Relaxed structures from a DFT study of one NH3 molecule in amorphous As2Se3

They can include metastable forms, forms that only their symmetry keeps from distorting, and reference structures, such as a clean host or a free molecule. Many lattices were held, and may come from another functional. Learned potentials proposed many of the starting structures, and made any amorphous part.

A cell of the film (42 As and 63 Se atoms), relaxed in r2SCAN+rVV10:
105
Lattice="14.5359 -0.3876 0.4641 -0.3827 14.5631 0.4318 0.491 0.4593 14.5734" pbc="T T T"
Se 4.585 5.977 0.387
As 1.498 10.416 0.445
As 11.485 2.175 0.459
Se 1.292 1.716 0.64
As 2.298 14.298 0.806
Se 1.482 8.09 1.139
As 7.253 1.152 1.207
Se 8.765 12.952 1.438
As 6.492 12.092 1.496
Se 11.364 6.797 1.582
As 5.875 8.64 2.048
Se 5.875 2.945 2.062
As 12.919 5.071 2.303
As 12.72 8.71 2.287
Se 2.945 11.144 2.278
As 9.195 3.792 2.483
Se 1.865 4.936 2.504
Se 10.851 10.261 2.526
Se 7.676 7.093 2.553
As 2.116 2.482 2.749
As 4.198 5.54 2.726
As 12.636 11.951 2.733
Se 5.521 13.971 2.668
Se 8.764 1.478 3.067
Se 11.459 3.432 3.324
Se 6.5 10.567 3.397
Se 4.136 7.836 3.536
Se 11.667 13.902 3.696
Se 0.079 2.284 4.006
As 1.306 11.062 4.038
Se 13.368 8.284 4.564
Se 1.225 13.434 4.569
As 6.985 6.52 4.804
As 11.371 7.143 5.325
Se 8.768 5.002 5.397
As 1.067 3.954 5.48
Se 9.202 11.591 5.616
Se 8.02 8.513 5.715
Se 2.737 10.255 5.83
Se 12.479 5.087 6.011
Se 10.311 0.221 6.069
Se 3.026 2.588 6.073
As 4.801 12.698 6.113
As 12.163 13.886 6.073
Se 6.698 14.216 6.152
Se 1.127 7.013 6.471
As 11.456 11.518 6.452
Se 10.539 2.334 7.037
Se 4.518 6.002 6.984
As 1.153 13.498 6.96
As 7.954 12.604 7.434
Se 5.983 11.133 7.546
Se 11.153 8.065 7.551
Se 8.32 5.417 7.662
Se 13.982 9.676 7.733
As 1.561 11.18 7.691
Se 3.398 13.834 7.76
As 8.76 7.827 7.883
Se 14.411 3.243 8.002
As 13.705 5.564 8.016
Se 5.476 2.34 8.156
As 2.56 6.555 8.308
As 3.157 3.077 8.429
As 5.718 7.321 8.624
Se 11.203 12.03 8.784
Se 3.668 8.684 8.862
Se 1.697 1.243 9.294
As 10.493 1.932 9.43
Se 11.32 4.173 9.748
As 12.711 10.293 9.661
Se 6.482 14.08 9.838
Se 5.496 5.472 10.149
As 7.825 10.887 10.186
As 6.347 1.69 10.299
Se 8.449 2.938 10.291
Se 0.319 4.737 10.783
Se 14.264 11.788 10.855
As 1.761 9.409 10.955
As 0.985 2.463 11.304
Se 9.812 10.085 11.335
Se 6.383 9.339 11.416
Se 8.842 6.572 11.532
Se 3.179 11.346 11.55
As 3.88 0.794 11.658
Se 3.239 3.158 11.785
As 7.084 12.774 11.758
Se 12.535 13.067 11.806
As 12.508 4.308 11.9
Se 2.832 7.608 12.079
As 6.553 6.149 12.191
Se 9.171 13.831 12.293
Se 12.179 2.068 12.65
As 8.368 8.655 12.665
Se 6.759 3.889 12.95
Se 14.547 9.087 13.189
Se 1.619 14.322 13.309
Se 3.982 10.749 13.636
Se 5.209 0.754 13.707
As 1.033 7.551 13.728
As 12.069 11.815 13.836
As 9.543 12.141 13.965
As 5.034 3.995 14.653
Se 10.085 4.101 14.687
Se 13.781 4.233 14.86
Se 12.934 13.587 15.2

A cell of the film with one added NH3 (42 As, 3 H, 1 N and 63 Se atoms), relaxed in r2SCAN+rVV10:
109
Lattice="14.635 -0.0197 0.0833 -0.0248 14.6683 -0.4297 0.09 -0.4382 14.8518" pbc="T T T"
Se 5.568 11.851 -0.239
As 2.004 4.788 -0.111
As 10.54 9.545 0.067
Se 4.02 5.982 0.526
Se 2.475 13.686 0.458
As 3.335 11.438 0.569
Se 11.906 11.45 0.553
Se 13.731 9.977 0.804
Se 7.51 0.478 1.041
As 9.135 13.447 1.249
As 6.969 10.52 1.251
As 10.356 1.879 1.759
Se 12.715 6.51 1.796
As 10.318 6.604 1.976
Se 12.431 3.094 2.097
Se 6.118 3.48 2.252
Se 0.985 7.912 2.265
Se 0.382 1.123 2.394
Se 10.111 8.996 2.388
As 13.344 8.64 2.793
Se 7.969 12.059 2.838
As 1.986 14.185 2.757
Se 0.593 12.193 2.913
As 7.097 1.472 3.229
Se 10.486 0.008 3.314
Se 6.856 7.194 3.283
Se 5.228 -0.011 3.511
Se 2.853 3.15 3.498
As 2.19 9.281 3.883
As 4.889 4.231 4.199
Se 10.24 5.766 4.233
Se 14.371 4.776 4.404
As 12.609 3.137 4.486
As 13.837 0.963 4.568
As 7.835 5.537 4.727
Se 12.426 11.984 4.79
As 7.605 8.834 4.925
Se 3.08 7.306 4.953
As 0.142 12.107 5.264
As 4.207 0.81 5.539
As 1.589 3.798 5.486
Se 0.624 9.738 5.654
Se 5.669 10.013 5.681
Se 5.745 2.69 5.88
Se 11.088 8.74 6.059
Se 0.688 1.69 6.222
Se 9.323 11.864 6.214
Se 8.403 0.611 6.532
As 9.675 2.712 6.545
Se 5.085 13.735 6.523
Se 7.81 7.093 6.608
As 3.978 8.625 6.767
As 11.489 10.997 6.782
As 11.949 0.078 7.017
As 12.428 5.528 7.475
As 9.724 13.889 7.52
As 12.675 7.956 7.699
Se 5.185 6.883 7.947
Se 8.419 4.106 8.089
Se 11.338 2.144 8.169
Se 0.094 5.294 8.158
Se 3.407 13.517 8.282
Se 13.383 13.904 8.311
As 3.618 4.206 8.396
As 6.806 2.4 8.741
Se 5.561 10.914 8.892
As 7.541 9.536 9.13
Se 3.143 6.416 9.238
Se 11.395 6.707 9.298
As 7.216 13.834 9.352
Se 2.135 2.624 9.566
As 14.505 3.379 9.703
As 9.223 11.272 9.845
Se 5.466 4.039 9.942
As 4.94 0.189 10.062
Se 1.868 9.589 10.134
H 1.017 12.7 10.07
As 11.783 13.812 10.146
N 1.805 13.315 10.275
Se 8.008 1.342 10.54
H 1.43 14.224 10.548
As 12.518 10.281 10.559
Se 7.684 6.456 10.967
As 0.421 7.769 10.969
Se 4.959 11.264 11.146
H 2.294 12.929 11.084
Se 6.789 8.635 11.213
Se 10.294 9.743 11.339
Se 8.058 12.757 11.349
Se 13.022 12.387 11.625
Se 12.523 1.162 11.659
Se 10.111 4.535 11.931
As 3.523 9.39 11.85
Se 14.413 4.266 11.991
As 2.046 4.966 12.276
Se 13.449 8.996 12.347
Se 4.542 -0.128 12.414
As 4.087 2.225 12.624
As 9.097 6.523 12.886
As 10.534 1.366 13.029
Se 1.546 7.225 13.023
Se 2.248 10.846 13.315
As 5.594 5.202 13.447
Se 6.207 2.889 13.57
Se 11.092 3.561 13.853
Se 8.552 10.154 14.227
Se 2.694 2.042 14.586
Se 7.538 5.923 14.657
Se 11.489 0.151 14.857

A cell of the film with one added NH3 (42 As, 3 H, 1 N and 63 Se atoms), relaxed in r2SCAN+rVV10:
109
Lattice="14.635 -0.0197 0.0833 -0.0248 14.6683 -0.4297 0.09 -0.4382 14.8518" pbc="T T T"
Se 6.69 6.664 -0.1
Se 5.589 12.075 0.031
As 10.516 9.671 0.173
Se 3.509 5.764 0.492
Se 11.987 11.533 0.483
Se 2.367 13.502 0.455
Se 13.751 9.989 0.736
As 3.388 11.337 0.667
Se 7.581 0.595 0.981
As 9.237 13.605 1.229
As 10.59 1.98 1.421
As 7.045 10.735 1.442
Se 12.601 6.632 1.849
Se 12.604 3.207 1.952
As 10.195 6.848 2.089
Se 6.242 3.552 2.316
Se 0.446 1.081 2.382
Se 0.953 7.932 2.352
Se 10.151 9.254 2.539
As 1.967 14.068 2.748
As 13.329 8.756 2.79
Se 0.509 12.138 2.945
Se 8.121 12.321 2.938
Se 10.574 0.305 3.192
As 7.117 1.46 3.204
Se 6.899 7.266 3.311
Se 5.19 0.011 3.411
Se 2.908 3.126 3.439
As 2.124 9.301 3.99
As 4.91 4.23 4.217
Se 10.206 5.772 4.245
As 12.649 3.096 4.339
Se 14.41 4.758 4.299
As 13.879 0.936 4.532
As 7.815 5.586 4.784
Se 12.342 12.002 4.809
Se 3.042 7.333 5.047
As 7.592 8.9 4.991
As 0.059 12.116 5.296
As 4.146 0.821 5.426
As 1.627 3.813 5.402
Se 0.535 9.757 5.754
Se 5.641 10.04 5.757
Se 5.716 2.636 5.877
Se 11.024 8.766 6.03
Se 0.7 1.737 6.191
Se 9.276 11.858 6.398
Se 5.062 13.658 6.352
Se 8.455 0.575 6.512
As 9.658 2.707 6.525
Se 7.798 7.156 6.664
As 11.472 10.992 6.814
As 11.95 0.076 6.941
As 3.969 8.646 6.853
As 12.556 5.505 7.088
As 9.782 13.938 7.58
As 12.502 7.871 7.708
Se 0.148 5.411 8.001
Se 5.204 6.905 7.995
Se 11.359 2.155 8.117
Se 8.37 4.076 8.071
Se 13.509 13.913 8.131
Se 3.621 13.379 8.189
As 3.627 4.231 8.348
As 6.778 2.379 8.766
Se 11.158 6.285 8.907
Se 5.801 10.743 9.085
Se 3.148 6.408 9.267
As 7.797 9.399 9.32
Se 2.106 2.641 9.448
As 14.484 3.419 9.416
As 7.318 13.871 9.424
Se 5.446 4.04 9.93
As 9.347 11.271 9.972
As 4.996 0.128 10.062
As 12.058 13.813 10.07
Se 2.17 9.617 10.178
As 12.693 10.373 10.545
Se 8.012 1.41 10.6
As 0.614 7.844 10.858
Se 8.043 6.211 11.208
Se 7.057 8.365 11.364
Se 5.256 11.126 11.351
Se 8.161 12.809 11.412
Se 12.832 1.204 11.481
Se 13.441 12.46 11.466
Se 10.538 9.954 11.563
Se 14.245 4.316 11.701
H 11.431 5.626 11.947
H 11.198 7.258 11.856
As 3.759 9.274 11.935
As 1.891 4.849 12.151
Se 4.294 -0.262 12.306
Se 13.695 9.085 12.287
As 3.826 2.106 12.518
N 11.17 6.453 12.486
As 10.823 1.323 12.79
Se 1.589 7.125 12.937
H 11.887 6.599 13.199
As 5.124 5.129 13.449
As 8.98 6.482 13.416
Se 2.403 10.674 13.367
Se 5.848 2.825 13.618
Se 11.354 3.482 13.734
Se 9.136 4.224 14.232
Se 2.269 1.842 14.343
Se 8.543 10.317 14.36
As 1.645 4.145 14.559
Se 11.626 0.007 14.658

A cell of the film with one added NH3 (42 As, 3 H, 1 N and 63 Se atoms), relaxed in r2SCAN+rVV10:
109
Lattice="14.635 -0.0197 0.0833 -0.0248 14.6683 -0.4297 0.09 -0.4382 14.8518" pbc="T T T"
Se 7.387 5.998 -0.119
N 4.571 9.057 -0.143
As 10.463 9.612 0.09
Se 5.561 12.323 0.171
Se 2.338 13.549 0.384
As 3.401 11.285 0.516
Se 11.906 11.481 0.499
Se 3.932 5.687 0.556
H 4.969 8.589 0.672
Se 13.715 9.991 0.727
Se 7.699 0.555 1.082
As 9.334 13.549 1.331
As 6.979 10.815 1.438
As 10.511 1.983 1.753
Se 12.716 6.571 1.867
As 10.311 6.698 1.972
Se 12.59 3.18 2.083
Se 6.222 3.458 2.325
Se 0.991 7.97 2.269
Se 0.424 1.096 2.434
Se 10.132 9.082 2.438
As 1.989 14.068 2.681
As 13.354 8.739 2.773
Se 0.533 12.142 2.925
Se 8.168 12.245 2.985
Se 6.866 7.227 3.234
As 7.137 1.421 3.291
Se 5.215 -0.029 3.42
Se 10.671 0.16 3.365
Se 2.876 3.188 3.486
As 2.182 9.319 3.907
As 4.927 4.226 4.226
Se 10.201 5.726 4.173
Se 14.43 4.851 4.439
As 12.688 3.187 4.473
As 13.911 1.003 4.62
As 7.801 5.557 4.701
Se 12.393 11.977 4.816
As 7.599 8.862 4.89
Se 3.076 7.326 4.957
As 0.113 12.113 5.282
As 4.094 0.829 5.371
As 1.653 3.867 5.495
Se 0.625 9.753 5.694
Se 5.661 10.023 5.651
Se 5.674 2.622 5.894
Se 11.105 8.721 6.06
Se 0.747 1.775 6.269
Se 4.946 13.657 6.306
Se 9.313 11.802 6.365
Se 8.407 0.537 6.549
As 9.661 2.647 6.523
Se 7.808 7.132 6.576
As 3.989 8.634 6.772
As 11.513 10.964 6.817
As 11.948 0.038 7.028
As 12.458 5.527 7.446
As 9.742 13.877 7.587
As 12.687 7.946 7.704
Se 5.212 6.897 7.945
Se 8.389 4.067 8.032
Se 0.124 5.321 8.133
Se 3.486 13.48 8.14
Se 11.329 2.125 8.157
Se 13.414 13.882 8.3
As 3.636 4.23 8.392
As 6.8 2.369 8.75
Se 5.637 10.879 8.866
As 7.616 9.53 9.203
Se 3.173 6.434 9.252
Se 11.413 6.672 9.288
As 7.205 13.839 9.39
Se 2.153 2.647 9.546
As 14.511 3.377 9.63
As 4.906 0.174 10.007
Se 5.47 4.007 9.952
Se 1.698 9.612 10.048
As 9.218 11.308 9.96
As 11.864 13.793 10.174
Se 8.006 1.349 10.563
As 12.499 10.29 10.597
As 0.371 7.736 10.934
Se 7.629 6.428 11.076
Se 4.851 11.259 11.063
Se 6.799 8.631 11.267
Se 7.95 12.761 11.411
Se 10.293 9.805 11.471
Se 12.609 1.16 11.648
As 3.459 9.36 11.644
Se 13.141 12.379 11.621
Se 14.363 4.266 11.912
Se 10.143 4.599 11.98
Se 4.112 -0.271 12.215
As 1.994 4.93 12.248
Se 13.407 8.936 12.343
As 3.859 2.1 12.574
As 10.626 1.368 13.019
As 8.986 6.445 13.034
Se 1.51 7.192 12.997
Se 2.364 10.838 13.225
As 5.529 4.884 13.498
Se 5.985 2.542 13.637
Se 11.165 3.568 13.843
H 5.425 8.767 14.046
H 4.002 7.954 14.296
Se 8.481 10.314 14.355
Se 2.384 1.902 14.469
As 1.939 4.238 14.69
Se 11.614 0.204 14.868

A cell of the film with one added NH3 (42 As, 3 H, 1 N and 63 Se atoms), relaxed in r2SCAN+rVV10:
109
Lattice="14.635 -0.0197 0.0833 -0.0248 14.6683 -0.4297 0.09 -0.4382 14.8518" pbc="T T T"
Se 5.599 11.801 -0.269
As 2.05 4.835 -0.098
As 10.59 9.542 0.079
Se 4.091 5.981 0.54
Se 2.555 13.726 0.485
As 3.36 11.449 0.554
Se 11.959 11.441 0.577
Se 13.772 9.947 0.827
Se 7.531 0.441 1.075
As 6.999 10.493 1.243
As 9.169 13.418 1.27
As 10.371 1.854 1.818
Se 12.723 6.473 1.758
As 10.328 6.595 1.961
Se 12.461 3.041 2.103
Se 6.072 3.394 2.217
Se 1.006 7.851 2.247
Se 0.395 1.106 2.417
Se 10.17 8.988 2.402
As 13.366 8.58 2.792
Se 7.987 12.028 2.843
As 2.003 14.173 2.778
Se 0.623 12.177 2.892
Se 6.892 7.222 3.244
Se 10.526 -0.04 3.343
As 7.11 1.456 3.252
Se 2.826 3.2 3.492
Se 5.292 -0.099 3.594
As 2.217 9.246 3.837
As 4.896 4.247 4.16
Se 10.245 5.725 4.204
As 12.607 3.119 4.495
Se 14.338 4.791 4.453
As 13.867 0.96 4.604
As 7.835 5.549 4.702
Se 12.45 11.908 4.771
Se 3.137 7.301 4.932
As 7.645 8.848 4.895
As 0.163 12.067 5.24
As 4.1 0.885 5.436
As 1.577 3.835 5.508
Se 0.665 9.703 5.619
Se 5.706 10.036 5.638
Se 5.693 2.7 5.864
Se 11.183 8.653 6.109
Se 0.714 1.71 6.248
Se 9.359 11.759 6.193
As 9.62 2.604 6.42
Se 4.867 13.708 6.42
Se 8.331 0.513 6.498
Se 7.83 7.101 6.574
As 3.999 8.669 6.731
As 11.54 10.932 6.784
As 11.926 0.004 6.978
As 9.698 13.817 7.466
As 12.446 5.474 7.63
As 12.77 7.903 7.771
Se 11.297 2.1 8.046
Se 8.42 4.07 7.95
Se 5.191 6.955 7.953
Se 0.1 5.137 8.285
Se 3.425 13.55 8.273
As 3.591 4.275 8.37
Se 13.297 13.902 8.351
As 6.784 2.419 8.685
Se 5.562 10.93 8.866
As 7.528 9.54 9.13
Se 3.157 6.494 9.225
As 7.221 13.857 9.324
Se 11.476 6.744 9.423
Se 2.276 2.658 9.642
As 14.584 3.189 9.83
As 9.21 11.281 9.824
Se 5.49 4.086 9.881
As 4.961 0.236 10.036
Se 1.819 9.653 10.139
As 11.636 13.813 10.134
Se 8.014 1.377 10.479
As 12.534 10.388 10.593
Se 7.673 6.489 10.974
As 0.386 7.829 10.973
Se 4.907 11.309 11.099
Se 6.772 8.665 11.22
Se 10.306 9.779 11.32
Se 8.041 12.782 11.323
H 0.203 -0.14 11.401
N 0.856 0.638 11.498
H 1.779 0.219 11.633
Se 12.166 1.261 11.592
Se 12.918 12.505 11.691
As 3.492 9.436 11.829
Se 10.106 4.562 11.927
Se 14.452 4.182 12.079
Se 4.438 -0.114 12.347
As 2.053 4.999 12.284
H 0.623 1.109 12.373
Se 13.451 9.085 12.374
As 4.108 2.264 12.627
As 9.103 6.557 12.878
Se 1.503 7.253 13.023
As 10.289 1.374 13.11
Se 2.28 10.938 13.297
As 5.635 5.178 13.445
Se 6.25 2.859 13.569
Se 11.011 3.552 13.86
Se 8.6 10.148 14.234
Se 2.722 2.081 14.596
Se 7.568 5.918 14.653
Se 11.44 0.177 14.843

A cell of the film with one added NH3 (42 As, 3 H, 1 N and 63 Se atoms), relaxed in r2SCAN+rVV10:
109
Lattice="14.635 -0.0197 0.0833 -0.0248 14.6683 -0.4297 0.09 -0.4382 14.8518" pbc="T T T"
Se 5.546 12.003 -0.12
As 10.5 9.618 0.04
Se 4.123 5.714 0.519
Se 2.408 13.753 0.471
As 3.298 11.512 0.617
Se 11.913 11.485 0.567
Se 13.682 9.945 0.788
Se 7.568 0.422 1.016
As 9.258 13.47 1.19
As 6.972 10.654 1.333
As 10.349 2.001 1.702
As 10.329 6.663 1.743
Se 12.73 6.5 1.913
Se 12.446 3.162 2.049
Se 5.987 3.184 2.115
Se 0.13 1.041 2.382
Se 0.955 7.921 2.362
Se 10.097 9.003 2.356
As 13.307 8.688 2.824
As 1.835 14.219 2.759
Se 0.587 12.14 2.86
Se 8.151 12.135 2.856
Se 6.602 7.321 2.965
Se 5.213 14.398 3.123
Se 10.616 0.097 3.194
As 7.045 1.306 3.213
Se 2.732 2.97 3.352
Se 9.91 5.492 3.808
As 4.764 4.084 4.002
As 2.205 9.264 3.961
Se 14.465 4.772 4.298
As 7.5 5.537 4.325
As 12.578 3.3 4.448
As 13.642 1.035 4.591
Se 12.322 11.663 4.557
As 7.343 8.85 4.714
Se 2.95 7.302 5.176
As 14.603 12.108 5.248
As 4.018 0.745 5.364
As 1.598 3.696 5.408
Se 10.896 8.374 5.731
Se 5.503 10.019 5.719
Se 5.542 2.619 5.786
Se 0.71 9.888 5.752
As 9.694 2.228 6.134
Se 0.625 1.633 6.163
Se 7.594 7.015 6.255
As 12.981 7.265 6.349
Se 9.297 11.415 6.343
Se 8.386 0.167 6.362
Se 4.873 13.628 6.36
As 11.536 10.556 6.561
As 11.903 14.32 6.572
As 3.863 8.681 6.94
Se 8.445 3.809 7.509
As 9.656 13.547 7.493
Se 11.359 1.876 7.814
H 10.014 7.349 7.937
Se 0.396 5.273 8.076
Se 5.203 7.03 8.104
Se 3.464 13.457 8.239
As 3.765 4.39 8.415
As 12.548 5.924 8.421
Se 13.278 13.637 8.419
As 6.872 2.211 8.473
Se 13.233 8.222 8.536
N 10.307 6.793 8.746
H 9.636 6.036 8.881
Se 5.58 10.868 8.968
As 7.543 9.478 9.258
Se 2.414 2.57 9.363
As 0.144 3.338 9.416
As 7.168 13.747 9.361
H 10.288 7.392 9.574
Se 5.739 3.936 9.738
Se 3.539 6.419 9.743
As 4.906 0.169 10.045
As 9.199 11.252 9.953
Se 1.837 9.669 10.172
Se 8.16 1.267 10.271
As 11.687 13.842 10.253
As 12.522 10.465 10.707
As 0.46 7.786 10.942
Se 7.681 6.46 11.21
Se 4.938 11.257 11.204
Se 6.741 8.636 11.351
Se 10.314 9.733 11.426
Se 8.001 12.781 11.403
Se 12.493 1.286 11.523
Se 14.579 4.146 11.82
As 3.467 9.411 11.898
Se 12.905 12.541 11.867
Se 10.546 5.064 12.041
Se 4.032 -0.28 12.219
As 2.113 5.011 12.255
Se 13.468 8.998 12.347
As 3.81 2.101 12.539
As 10.571 1.71 12.933
Se 1.492 7.218 13.063
As 9.009 6.557 13.193
Se 2.245 10.926 13.346
Se 6.002 2.437 13.483
As 5.699 4.81 13.459
Se 11.44 3.793 13.797
Se 8.484 10.211 14.257
Se 2.416 1.976 14.496
Se 11.431 0.346 14.716
As 2.08 4.33 14.701
Se 7.727 5.142 14.707

A cell of the film with one added NH3 (42 As, 3 H, 1 N and 63 Se atoms), relaxed in r2SCAN+rVV10:
109
Lattice="14.635 -0.0197 0.0833 -0.0248 14.6683 -0.4297 0.09 -0.4382 14.8518" pbc="T T T"
Se 5.564 12.116 -0.053
As 2.085 4.869 -0.032
As 10.497 9.692 0.224
Se 4.214 5.87 0.561
As 3.324 11.551 0.647
Se 2.363 13.765 0.558
Se 11.937 11.534 0.735
Se 13.686 9.961 0.875
Se 7.599 0.559 1.11
As 9.26 13.581 1.289
As 6.954 10.775 1.43
As 10.494 2.036 1.681
As 10.371 6.767 1.661
Se 12.744 6.529 2.039
Se 12.606 3.187 2.069
Se 5.859 3.255 2.166
Se 0.994 7.904 2.449
Se 10.052 9.005 2.526
Se 0.122 0.98 2.559
Se 6.432 7.45 2.923
As 13.374 8.704 2.937
Se 8.144 12.247 2.947
As 1.833 14.136 2.869
Se 0.625 12.045 2.994
Se 5.172 14.46 3.187
Se 10.633 0.203 3.285
As 6.971 1.425 3.293
Se 2.556 3.162 3.413
Se 9.632 5.266 3.417
As 4.653 4.189 4.051
As 2.277 9.216 4.051
As 7.361 5.681 4.268
As 12.53 3.308 4.468
As 7.215 9.039 4.595
Se 14.256 4.97 4.739
As 13.72 1.121 4.816
Se 12.421 11.797 4.789
Se 3.01 7.253 5.277
As 0.111 12.082 5.327
As 3.867 0.81 5.355
As 1.576 3.909 5.526
Se 5.349 2.698 5.846
H 10.627 5.448 5.784
Se 0.761 9.784 5.838
Se 5.401 10.079 5.787
As 9.404 2.3 6.082
Se 7.718 7.242 6.104
Se 11.336 8.563 6.198
Se 9.309 11.485 6.329
Se 8.178 0.197 6.355
Se 0.659 1.863 6.377
Se 4.68 13.697 6.403
N 10.734 5.601 6.791
As 11.561 10.846 6.838
As 11.714 -0.196 6.865
H 10.147 6.395 7.053
As 3.912 8.625 7.066
H 10.383 4.787 7.296
Se 8.137 3.806 7.526
As 9.511 13.639 7.479
Se 11.143 2.023 7.709
As 12.969 5.58 7.714
As 13.055 8.002 7.809
Se 5.375 7.018 8.157
Se 13.214 13.876 8.199
Se 3.349 13.5 8.337
Se 0.749 5.603 8.431
As 6.702 2.145 8.537
As 3.775 4.44 8.608
Se 5.561 10.886 9.002
As 7.555 9.526 9.278
As 7.099 13.736 9.393
Se 2.421 2.681 9.634
As 0.203 3.608 9.588
Se 11.958 6.82 9.58
Se 5.728 3.875 9.898
Se 3.813 6.524 9.905
As 9.2 11.304 9.976
As 4.854 0.189 10.117
As 11.668 13.878 10.083
Se 1.739 9.709 10.246
Se 8.11 1.249 10.261
As 12.496 10.393 10.668
Se 7.736 6.494 11.104
As 0.347 7.864 11.131
Se 4.893 11.302 11.224
Se 12.41 1.304 11.447
Se 6.814 8.662 11.377
Se 7.988 12.809 11.428
Se 10.293 9.827 11.497
Se 12.97 12.566 11.611
Se 10.422 4.809 11.938
As 3.44 9.454 11.9
Se 14.601 4.223 12.03
Se 4.117 -0.191 12.355
As 2.133 5.12 12.388
Se 13.422 9.169 12.503
As 3.959 2.197 12.674
As 10.556 1.554 12.979
As 9.142 6.563 13.025
Se 1.477 7.321 13.197
Se 2.276 10.993 13.373
As 5.77 4.941 13.485
Se 6.162 2.58 13.596
Se 11.35 3.684 13.783
Se 8.491 10.252 14.376
Se 2.571 2.084 14.64
Se 7.777 5.441 14.703
Se 11.555 0.271 14.758

A cell of the film (42 As and 63 Se atoms), relaxed in r2SCAN+rVV10:
105
Lattice="14.635 -0.0197 0.0833 -0.0248 14.6683 -0.4297 0.09 -0.4382 14.8518" pbc="T T T"
Se 6.696 6.824 -0.145
Se 5.594 12.052 -0.012
As 10.516 9.635 0.128
Se 3.595 5.825 0.522
Se 11.917 11.536 0.494
Se 2.387 13.566 0.461
As 3.384 11.39 0.684
Se 13.714 10.033 0.759
Se 7.499 0.654 0.97
As 9.179 13.656 1.093
As 10.498 2.082 1.38
As 7.053 10.728 1.411
Se 12.55 3.266 1.905
Se 12.646 6.644 1.889
As 10.237 6.789 2.046
Se 0.395 1.12 2.343
Se 6.167 3.55 2.328
Se 0.948 8.002 2.343
Se 10.108 9.188 2.49
As 1.937 14.141 2.745
As 13.315 8.794 2.815
Se 8.186 12.336 2.841
Se 0.512 12.182 2.931
Se 10.577 0.31 3.035
As 7.098 1.484 3.216
Se 6.859 7.222 3.326
Se 5.202 0 3.461
Se 2.88 3.119 3.466
As 2.135 9.336 3.996
Se 10.197 5.763 4.229
As 12.6 3.165 4.297
As 4.871 4.225 4.259
Se 14.385 4.794 4.31
As 13.795 0.978 4.473
As 7.813 5.546 4.772
Se 12.326 11.988 4.789
Se 3.01 7.342 5.048
As 7.576 8.853 4.993
As 0.041 12.149 5.28
As 1.571 3.795 5.418
As 4.152 0.816 5.47
Se 0.548 9.802 5.755
Se 5.64 10.005 5.778
Se 5.725 2.632 5.899
Se 11.019 8.728 6.041
Se 0.624 1.711 6.154
Se 9.264 11.83 6.384
Se 5.057 13.653 6.395
Se 8.536 0.564 6.498
As 9.751 2.685 6.614
Se 7.795 7.106 6.661
As 11.461 10.964 6.796
As 3.96 8.617 6.87
As 11.991 0.016 7.003
As 12.493 5.496 7.244
As 9.798 13.889 7.593
As 12.553 7.892 7.708
Se 0.146 5.391 8.014
Se 5.19 6.852 7.987
Se 8.421 4.052 8.121
Se 11.403 2.068 8.238
Se 3.602 13.383 8.223
Se 13.529 13.783 8.174
As 3.592 4.176 8.354
As 6.819 2.343 8.768
Se 11.274 6.426 9.11
Se 5.763 10.733 9.082
Se 3.151 6.358 9.286
As 7.755 9.38 9.282
As 7.326 13.823 9.428
Se 2.075 2.607 9.488
As 14.468 3.433 9.476
Se 5.436 3.985 9.904
As 9.344 11.205 9.97
As 5.025 0.117 10.069
As 12.11 13.839 10.142
Se 2.139 9.596 10.221
Se 8.019 1.359 10.619
As 12.638 10.27 10.56
As 0.604 7.797 10.9
Se 7.902 6.137 11.159
Se 7.023 8.341 11.331
Se 5.245 11.12 11.355
Se 8.17 12.756 11.413
Se 13.141 1.134 11.548
Se 10.467 9.767 11.499
Se 13.342 12.352 11.545
Se 14.27 4.384 11.756
As 3.737 9.283 11.973
As 1.929 4.853 12.2
Se 4.376 -0.219 12.341
Se 13.62 8.971 12.305
As 3.891 2.143 12.537
As 11.029 1.614 12.601
Se 1.614 7.128 12.98
As 5.134 5.195 13.42
As 8.805 6.346 13.382
Se 2.383 10.698 13.395
Se 11.497 3.829 13.454
Se 5.942 2.93 13.583
Se 9.206 4.065 14.071
Se 8.517 10.227 14.307
Se 2.409 1.877 14.42
Se 11.56 0.243 14.533
As 1.733 4.164 14.617
